{"formula": "bare W(100)", "case": "one impact of a neutral 15 eV He atom, incident along the normal, on a line that passes 0.90 Å from W at the top and 1.31 Å from W 1.5 Å below the top, slab at 0 K, at the moment of the greatest force on the projectile", "xc": "r2SCAN+rVV10 on r2SCAN geometries", "remark": "not checked against measurements; one trajectory, not a mean", "system potential energy measured from that of the unperturbed target and the free projectile [eV]": 8.88}
{"formula": "bare Pt(111)", "case": "one impact of a neutral 14.3 eV Xe atom, incident at 45° from the normal, on a line that passes 1.08 Å from Pt at the top and 1.87 Å from Pt at the top, slab at 0 K, at the moment of the greatest force on the projectile", "xc": "r²SCAN", "remark": "not checked against measurements; one trajectory, not a mean", "system potential energy measured from that of the unperturbed target and the free projectile [eV]": 6.10}